We ran PBEsol on a random distribution of Ga on the Cu sublattice of copper (Fm-3m) (c = 12.0/100 per lattice site) and found that its closest Ga···Ga contact is 2.61 Å, its minimum interatomic distance r_min for Ga-Cu pairs is 2.44 Å and its closest Cu···Cu contact is 2.47 Å.